DFT results

1. magnesium sulfide in #216, element: Mg: DFT-r2SCAN avg. screening shift (Mg 2p3/2) 1.68 eV